Relaxed structures from a DFT study of Mg on Ga's site at the Ga core of the 30° Shockley partial in GaSb (F-43m)

They can include metastable forms and reference structures, such as a clean host or a free molecule. Learned potentials proposed many of the starting structures, and made any amorphous part.

The defect in the dipole's cell (Ga287MgSb288, charge -1), relaxed in r2SCAN:
576
Lattice="23.1983 -21.2788 1.0439 21.9976 21.2788 -0.9209 0 0 17.3492" pbc="T T T"
Sb 13.516 10.174 -0.386
Ga 16.038 11.054 -0.252
Ga 31.073 11.064 -0.315
Sb 18.605 6.634 -0.188
Ga 21.112 7.511 -0.151
Ga 28.619 7.513 -0.203
Sb 21.085 10.167 -0.177
Sb 28.588 10.161 -0.22
Ga 23.589 11.047 -0.168
Sb 16.067 13.721 -0.242
Ga 18.589 14.594 -0.158
Ga 26.09 14.589 -0.17
Sb 23.708 3.083 -0.054
Ga 18.675 3.98 -0.103
Ga 26.196 3.97 -0.076
Sb 26.129 6.623 -0.15
Sb 23.591 13.703 -0.143
Sb 26.119 17.243 -0.098
Sb 18.657 17.253 -0.083
Ga 21.177 18.153 -0.049
Sb 21.349 -0.45 0.088
Ga 16.464 0.449 0.079
Ga 23.84 0.432 0.071
Sb 19.005 -3.984 0.234
Ga 21.499 -3.101 0.203
Sb 14.021 -0.485 0.172
Ga 14.038 -3.143 0.316
Ga 29.042 -3.116 0.29
Sb 31.681 -7.522 0.438
Ga 11.607 -6.821 0.499
Ga 34.199 -6.59 0.549
Sb 11.625 -4.21 0.509
Sb 34.204 -3.91 0.459
Sb 9.077 -7.583 0.634
Ga 6.607 -3.131 0.765
Ga 36.741 -3.019 0.87
Sb 6.646 -0.457 0.918
Ga 4.21 0.478 1.018
Sb 44.588 -0.459 1.143
Sb 36.818 -0.334 1.173
Ga 42.116 0.456 1.192
Sb 4.559 3.116 1.269
Ga 7.115 3.98 1.344
Sb 7.178 6.641 1.463
Ga 37.303 4.061 1.574
Sb 37.349 6.701 1.632
Ga 9.716 7.493 1.687
Sb 12.366 3.037 1.841
Sb 34.804 3.263 1.819
Ga 32.33 7.617 1.841
Sb 32.328 10.243 1.847
Ga 12.253 11.087 1.758
Sb 14.81 6.629 1.871
Sb 17.311 10.173 1.928
Sb 10.363 -0.671 2.009
Ga 14.867 3.969 1.976
Ga 29.936 3.991 2.031
Sb 22.374 6.625 2.028
Sb 29.875 6.646 1.962
Ga 17.326 7.513 1.964
Ga 24.873 7.505 2.02
Sb 24.84 10.159 1.998
Ga 27.336 11.041 1.958
Ga 19.824 11.051 1.99
Sb 19.841 13.709 2.012
Sb 27.329 13.69 1.981
Ga 22.35 14.595 2.036
Sb 19.948 3.09 2.09
Sb 27.456 3.091 2.1
Ga 22.446 3.971 2.105
Sb 22.402 17.252 2.112
Ga 24.908 18.15 2.098
Sb 32.46 -0.446 2.197
Sb 20.262 -18.163 2.342
Ga 22.766 -17.264 2.314
Sb 25.091 -0.46 2.26
Sb 17.62 -0.448 2.307
Ga 12.737 0.437 2.288
Ga 20.108 0.443 2.264
Ga 27.561 0.439 2.251
Sb 22.832 -14.61 2.408
Ga 25.344 -13.729 2.423
Ga 22.825 -6.644 2.442
Sb 22.763 -3.992 2.382
Ga 17.756 -3.099 2.406
Ga 25.262 -3.113 2.393
Ga 17.843 -13.7 2.474
Sb 17.849 -11.054 2.51
Sb 25.365 -11.072 2.461
Ga 20.349 -10.175 2.462
Ga 27.881 -10.196 2.512
Sb 20.324 -7.523 2.455
Sb 27.871 -7.537 2.494
Ga 15.315 -6.652 2.54
Sb 15.275 -4.003 2.493
Sb 30.34 -3.991 2.494
Ga 30.385 -6.651 2.581
Ga 10.334 -3.257 2.616
Ga 32.846 -3.064 2.557
Sb 32.94 -11.107 2.681
Ga 12.843 -10.2 2.662
Sb 12.832 -7.563 2.695
Sb 35.473 -7.512 2.745
Ga 34.74 0.746 2.666
Ga 7.823 -6.713 2.822
Ga 37.998 -6.644 2.95
Sb 7.839 -4.072 2.88
Sb 38.051 -3.973 3.011
Ga 8.097 0.454 2.983
Ga 40.598 -3.121 3.127
Sb 3.054 -0.463 3.192
Ga 0.587 0.457 3.238
Sb 40.83 -0.456 3.31
Ga 38.362 0.459 3.336
Sb 8.424 3.068 3.499
Sb 38.53 3.12 3.689
Ga 36.107 7.57 3.827
Ga 10.993 3.875 3.936
Sb 10.992 6.566 3.887
Ga 33.613 4.188 4.001
Sb 33.585 6.794 3.992
Ga 13.51 7.494 4.014
Sb 13.517 10.173 3.951
Ga 31.079 11.082 4.039
Ga 28.623 7.525 4.134
Sb 28.592 10.175 4.12
Ga 16.035 11.06 4.08
Sb 16.059 13.73 4.087
Sb 16.156 3.089 4.188
Sb 31.203 3.098 4.184
Ga 18.668 3.971 4.24
Sb 18.599 6.628 4.151
Sb 26.135 6.629 4.192
Ga 21.108 7.509 4.189
Sb 21.085 10.167 4.162
Ga 23.591 11.05 4.171
Sb 23.602 13.708 4.194
Ga 18.581 14.599 4.178
Ga 26.105 14.596 4.168
Sb 26.154 17.254 4.239
Sb 23.715 3.087 4.287
Ga 26.202 3.975 4.262
Sb 18.639 17.259 4.253
Ga 21.157 18.153 4.29
Sb 21.387 -0.452 4.43
Sb 28.805 -0.456 4.441
Ga 16.3 0.447 4.447
Ga 23.867 0.437 4.426
Ga 31.271 0.42 4.389
Sb 23.997 -18.162 4.472
Ga 19.023 -17.259 4.527
Ga 26.517 -17.265 4.492
Ga 21.509 -3.103 4.545
Sb 19.081 -14.604 4.62
Sb 26.594 -14.61 4.593
Ga 21.583 -13.719 4.585
Sb 21.597 -11.064 4.626
Ga 24.105 -10.184 4.627
Sb 24.086 -7.529 4.618
Ga 26.597 -6.655 4.649
Ga 19.075 -6.641 4.628
Sb 19.018 -3.991 4.572
Sb 26.539 -3.999 4.581
Ga 29.043 -3.105 4.628
Sb 13.8 -0.479 4.564
Ga 29.12 -13.732 4.666
Sb 29.155 -11.068 4.692
Ga 16.604 -10.175 4.692
Sb 16.581 -7.529 4.691
Ga 14.012 -3.122 4.659
Sb 14.117 -11.078 4.786
Ga 31.681 -10.187 4.824
Sb 31.695 -7.51 4.769
Sb 34.24 -3.887 4.777
Ga 11.543 -6.638 4.85
Ga 34.213 -6.574 4.875
Sb 11.522 -3.973 4.864
Sb 9.066 -7.557 4.984
Ga 6.666 -3.146 5.097
Ga 36.812 -3.095 5.198
Sb 6.909 -0.482 5.2
Ga 34.891 0.709 5.198
Ga 4.409 0.451 5.317
Sb 37.197 -0.46 5.543
Sb 44.506 -0.456 5.49
Ga 42.034 0.46 5.532
Sb 4.584 3.107 5.599
Ga 7.127 3.974 5.665
Sb 7.189 6.638 5.789
Ga 37.344 4.089 5.885
Sb 37.365 6.72 5.972
Ga 9.723 7.493 6.018
Sb 34.883 3.214 6.078
Ga 12.253 11.09 6.093
Sb 12.326 3.022 6.195
Sb 14.798 6.617 6.214
Ga 32.344 7.592 6.19
Sb 32.336 10.224 6.192
Ga 14.845 3.95 6.322
Ga 29.94 3.99 6.332
Sb 29.879 6.644 6.296
Ga 17.316 7.508 6.301
Sb 17.307 10.17 6.26
Sb 24.838 10.158 6.338
Ga 27.334 11.037 6.301
Ga 19.82 11.051 6.325
Sb 19.84 13.712 6.344
Sb 27.322 13.685 6.328
Sb 19.953 3.091 6.427
Sb 27.463 3.089 6.439
Ga 22.449 3.973 6.443
Sb 22.375 6.626 6.366
Ga 24.873 7.505 6.359
Ga 22.35 14.598 6.368
Sb 22.405 17.256 6.44
Ga 24.912 18.159 6.423
Sb 32.762 -0.376 6.477
Sb 17.644 -0.454 6.583
Sb 25.116 -0.456 6.619
Ga 20.123 0.444 6.572
Ga 27.598 0.437 6.608
Sb 20.247 -18.16 6.676
Ga 22.756 -17.262 6.651
Sb 22.827 -14.606 6.744
Sb 22.771 -3.987 6.725
Ga 17.756 -3.105 6.731
Ga 25.273 -3.109 6.735
Ga 17.861 -13.692 6.807
Ga 25.339 -13.717 6.761
Sb 25.369 -11.061 6.797
Ga 20.355 -10.169 6.803
Sb 20.328 -7.518 6.799
Sb 27.887 -7.521 6.829
Ga 22.831 -6.64 6.784
Sb 15.277 -4.011 6.813
Sb 30.378 -3.963 6.819
Ga 12.578 0.428 6.786
Sb 17.856 -11.047 6.85
Ga 27.887 -10.183 6.851
Ga 15.32 -6.66 6.864
Ga 30.407 -6.63 6.912
Ga 32.888 -3.021 6.868
Sb 32.942 -11.106 7.016
Ga 12.846 -10.214 6.955
Sb 12.836 -7.576 6.957
Sb 35.472 -7.508 7.08
Ga 10.303 -3.251 7.142
Ga 7.814 -6.72 7.181
Ga 38.005 -6.668 7.302
Sb 7.815 -4.083 7.26
Sb 38.064 -4.005 7.375
Ga 40.602 -3.125 7.481
Sb 3.086 -0.45 7.454
Ga 0.606 0.459 7.522
Ga 7.931 0.479 7.487
Sb 40.841 -0.461 7.711
Ga 38.396 0.505 7.73
Sb 10.289 -0.663 7.756
Sb 8.386 3.088 7.853
Sb 38.537 3.151 8.026
Sb 10.983 6.573 8.229
Ga 36.114 7.589 8.164
Ga 10.972 3.886 8.286
Ga 33.631 4.054 8.283
Sb 33.628 6.699 8.313
Sb 13.515 10.177 8.289
Ga 13.503 7.498 8.352
Ga 16.039 11.047 8.42
Ga 31.077 11.056 8.38
Sb 16.069 13.712 8.432
Sb 16.173 3.086 8.521
Sb 31.189 3.123 8.519
Sb 18.601 6.638 8.487
Sb 26.132 6.623 8.531
Ga 21.109 7.514 8.524
Ga 28.624 7.508 8.474
Sb 21.082 10.17 8.499
Sb 28.591 10.157 8.458
Ga 23.585 11.05 8.508
Sb 23.588 13.706 8.533
Ga 18.588 14.596 8.517
Ga 26.086 14.591 8.507
Sb 23.716 3.083 8.624
Ga 18.672 3.984 8.572
Ga 26.206 3.97 8.6
Sb 26.115 17.246 8.579
Sb 18.656 17.257 8.596
Ga 21.177 18.155 8.629
Ga 31.45 0.484 8.653
Sb 23.997 -18.161 8.801
Ga 26.52 -17.267 8.818
Sb 14.015 -0.485 8.849
Sb 21.358 -0.449 8.774
Sb 28.953 -0.449 8.751
Ga 16.456 0.45 8.755
Ga 23.853 0.432 8.77
Ga 19.039 -17.252 8.873
Sb 26.596 -14.61 8.92
Ga 21.589 -13.715 8.926
Sb 19.006 -3.984 8.911
Sb 26.568 -3.984 8.917
Ga 21.501 -3.1 8.881
Sb 19.087 -14.598 8.961
Ga 29.125 -13.741 8.997
Sb 21.606 -11.06 8.964
Sb 29.156 -11.074 9.027
Ga 16.596 -10.175 9.03
Ga 24.114 -10.178 8.966
Sb 16.569 -7.527 9.032
Sb 24.102 -7.521 8.954
Ga 19.064 -6.636 8.967
Ga 26.614 -6.642 8.985
Ga 14.036 -3.143 8.992
Ga 29.084 -3.104 8.963
Sb 14.096 -11.047 9.125
Sb 31.692 -7.511 9.107
Sb 34.224 -3.896 9.112
Ga 31.68 -10.19 9.16
Ga 11.606 -6.822 9.176
Ga 34.212 -6.585 9.217
Sb 11.623 -4.21 9.185
Sb 9.079 -7.589 9.321
Ga 6.603 -3.127 9.442
Ga 36.781 -3.129 9.542
Sb 6.64 -0.453 9.594
Ga 4.202 0.479 9.693
Sb 44.588 -0.458 9.826
Sb 37.127 -0.466 9.859
Ga 42.116 0.457 9.883
Sb 4.555 3.117 9.943
Ga 7.112 3.98 10.018
Sb 7.176 6.641 10.137
Ga 37.378 4.088 10.246
Sb 37.367 6.721 10.309
Ga 9.714 7.493 10.361
Ga 12.25 11.089 10.433
Ga 34.889 0.701 10.452
Sb 12.364 3.038 10.516
Sb 34.874 3.294 10.498
Sb 14.808 6.631 10.546
Ga 32.377 7.539 10.517
Sb 32.348 10.185 10.52
Sb 29.892 6.639 10.635
Ga 17.323 7.516 10.641
Sb 17.308 10.176 10.607
Ga 27.335 11.04 10.633
Sb 10.358 -0.67 10.683
Ga 14.864 3.971 10.65
Ga 29.947 3.987 10.704
Sb 22.371 6.627 10.702
Ga 24.87 7.507 10.695
Sb 24.838 10.16 10.672
Ga 19.821 11.052 10.665
Sb 19.837 13.711 10.688
Sb 27.328 13.69 10.655
Ga 22.346 14.597 10.712
Sb 19.946 3.092 10.762
Sb 27.472 3.082 10.773
Ga 22.445 3.973 10.777
Sb 22.399 17.253 10.791
Ga 24.905 18.152 10.775
Sb 25.172 -0.453 10.928
Sb 32.618 -0.451 10.949
Ga 20.099 0.444 10.936
Ga 27.679 0.431 10.918
Sb 20.258 -18.159 11.022
Ga 22.764 -17.262 10.991
Sb 17.613 -0.449 10.98
Ga 12.732 0.438 10.964
Sb 22.833 -14.606 11.083
Ga 17.864 -13.691 11.149
Ga 25.346 -13.724 11.097
Sb 25.371 -11.066 11.135
Ga 20.357 -10.168 11.137
Sb 20.333 -7.517 11.129
Ga 22.836 -6.637 11.115
Sb 22.778 -3.984 11.054
Ga 17.753 -3.101 11.08
Ga 25.282 -3.106 11.065
Sb 17.857 -11.047 11.184
Ga 27.888 -10.188 11.187
Sb 27.885 -7.526 11.168
Ga 15.314 -6.659 11.214
Sb 15.273 -4.008 11.167
Sb 30.379 -3.978 11.172
Ga 12.846 -10.212 11.332
Ga 30.404 -6.643 11.256
Ga 10.332 -3.257 11.291
Ga 32.914 -3.105 11.261
Sb 32.938 -11.107 11.354
Sb 12.832 -7.573 11.368
Sb 35.468 -7.509 11.426
Ga 7.821 -6.71 11.499
Ga 38.004 -6.678 11.635
Sb 7.837 -4.07 11.555
Sb 38.062 -4.018 11.71
Ga 8.094 0.456 11.657
Ga 40.595 -3.125 11.81
Sb 3.05 -0.461 11.871
Ga 0.581 0.457 11.924
Sb 40.832 -0.457 12.013
Ga 38.383 0.504 12.086
Sb 8.422 3.07 12.173
Sb 38.526 3.158 12.406
Ga 36.119 7.562 12.512
Ga 10.992 3.876 12.611
Sb 10.991 6.567 12.562
Sb 13.515 10.175 12.628
Sb 33.626 6.695 12.68
Ga 13.509 7.495 12.689
Ga 31.087 11.063 12.698
Ga 33.627 4.056 12.756
Sb 18.597 6.629 12.826
Ga 28.628 7.519 12.806
Sb 21.083 10.167 12.836
Sb 28.595 10.17 12.79
Ga 16.034 11.058 12.764
Ga 23.588 11.05 12.844
Sb 16.056 13.727 12.783
Ga 26.104 14.596 12.841
Sb 16.154 3.089 12.861
Sb 31.185 3.107 12.886
Ga 18.666 3.972 12.912
Ga 26.205 3.973 12.93
Sb 26.138 6.626 12.859
Ga 21.105 7.51 12.862
Sb 23.601 13.708 12.868
Ga 18.578 14.598 12.856
Sb 18.635 17.257 12.935
Sb 26.154 17.254 12.913
Sb 23.717 3.086 12.952
Ga 21.154 18.153 12.97
Sb 23.993 -18.162 13.148
Sb 21.397 -0.452 13.087
Sb 28.928 -0.454 13.127
Ga 16.294 0.446 13.12
Ga 23.881 0.435 13.069
Ga 19.029 -17.252 13.215
Ga 26.514 -17.265 13.167
Sb 19.019 -3.992 13.243
Ga 21.511 -3.103 13.213
Sb 13.797 -0.481 13.237
Ga 31.421 0.471 13.164
Sb 19.086 -14.597 13.302
Sb 26.592 -14.61 13.268
Ga 21.588 -13.715 13.262
Ga 29.118 -13.734 13.341
Sb 21.601 -11.059 13.301
Ga 24.109 -10.18 13.301
Sb 24.094 -7.524 13.291
Ga 19.075 -6.643 13.3
Ga 26.606 -6.649 13.322
Sb 26.555 -3.991 13.252
Ga 14.011 -3.124 13.332
Ga 29.067 -3.111 13.308
Sb 29.153 -11.07 13.368
Ga 16.604 -10.18 13.368
Sb 16.582 -7.533 13.365
Sb 14.115 -11.085 13.461
Ga 31.68 -10.191 13.499
Sb 31.692 -7.514 13.451
Ga 11.543 -6.644 13.522
Sb 11.521 -3.977 13.536
Sb 34.252 -3.892 13.503
Sb 9.069 -7.571 13.649
Ga 34.209 -6.576 13.564
Ga 6.665 -3.143 13.771
Ga 36.838 -3.07 13.875
Sb 6.911 -0.479 13.875
Ga 4.412 0.452 13.992
Sb 37.001 -0.425 14.113
Sb 44.5 -0.457 14.179
Ga 42.024 0.455 14.236
Sb 4.585 3.108 14.272
Ga 7.127 3.974 14.339
Sb 7.188 6.638 14.463
Ga 37.312 4.125 14.616
Sb 37.373 6.747 14.667
Ga 9.722 7.492 14.694
Ga 12.252 11.088 14.771
Sb 12.327 3.021 14.869
Sb 34.888 3.19 14.882
Sb 14.798 6.616 14.888
Ga 32.355 7.571 14.853
Sb 17.307 10.169 14.941
Sb 32.338 10.208 14.85
Ga 14.845 3.95 14.997
Sb 22.375 6.624 15.036
Sb 29.879 6.646 14.97
Ga 17.316 7.506 14.978
Ga 24.874 7.504 15.028
Sb 24.838 10.156 15.008
Ga 19.821 11.05 15
Ga 27.334 11.035 14.969
Sb 19.841 13.709 15.02
Sb 27.323 13.683 14.998
Ga 22.351 14.596 15.043
Sb 19.953 3.09 15.096
Sb 27.451 3.086 15.109
Ga 22.449 3.971 15.11
Ga 29.924 3.995 15.051
Sb 22.408 17.254 15.115
Ga 24.914 18.158 15.097
Ga 20.127 0.442 15.231
Ga 27.587 0.432 15.242
Ga 22.754 -17.266 15.33
Sb 17.646 -0.455 15.25
Sb 25.107 -0.46 15.263
Sb 20.245 -18.164 15.362
Sb 22.823 -14.611 15.422
Ga 25.334 -13.725 15.437
Sb 22.769 -3.988 15.395
Ga 17.757 -3.105 15.403
Ga 25.27 -3.111 15.402
Sb 32.668 -0.437 15.366
Ga 17.868 -13.68 15.491
Sb 25.361 -11.07 15.472
Sb 17.86 -11.038 15.529
Ga 20.358 -10.164 15.478
Ga 27.878 -10.198 15.526
Sb 20.329 -7.515 15.473
Sb 27.869 -7.541 15.507
Ga 15.32 -6.662 15.537
Ga 22.831 -6.64 15.456
Sb 15.277 -4.012 15.485
Sb 30.343 -4.007 15.508
Ga 12.579 0.428 15.461
Ga 12.845 -10.216 15.63
Sb 12.836 -7.578 15.63
Ga 30.384 -6.662 15.594
Ga 32.838 -3.072 15.59
Sb 32.941 -11.108 15.692
Sb 35.467 -7.512 15.764
Ga 7.816 -6.722 15.842
Ga 10.305 -3.251 15.815
Sb 7.816 -4.085 15.928
Mg 35.157 0.621 15.911
Ga 37.991 -6.646 15.989
Sb 38.037 -3.979 16.075
Sb 3.094 -0.452 16.128
Ga 40.583 -3.134 16.16
Ga 0.616 0.457 16.198
Ga 7.935 0.479 16.162
Ga 38.324 0.461 16.331
Sb 10.292 -0.663 16.431
Sb 40.793 -0.471 16.402
Sb 8.388 3.088 16.527
Sb 38.523 3.126 16.717
Sb 10.984 6.573 16.904
Ga 36.095 7.601 16.853
Ga 10.973 3.886 16.96
Ga 33.607 4.132 16.986
Sb 33.593 6.757 17.025
Ga 13.505 7.497 17.027
Sb 16.175 3.085 17.195
Sb 31.177 3.113 17.207
Sb 28.787 -0.467 17.447
Ga 31.231 0.446 17.357
Sb 24.002 -18.163 17.477
Ga 26.523 -17.269 17.493
Ga 19.021 -17.262 17.553
Sb 19.079 -14.606 17.642
Sb 26.595 -14.613 17.596
Ga 21.582 -13.722 17.603
Sb 21.598 -11.067 17.64
Ga 24.105 -10.188 17.641
Sb 24.087 -7.533 17.63
Ga 19.063 -6.636 17.641
Sb 26.536 -4.003 17.592
Ga 29.124 -13.746 17.672
Sb 29.151 -11.08 17.703
Ga 16.594 -10.17 17.708
Sb 16.568 -7.523 17.707
Ga 26.595 -6.658 17.661
Sb 14.092 -11.037 17.806
Ga 31.676 -10.197 17.837
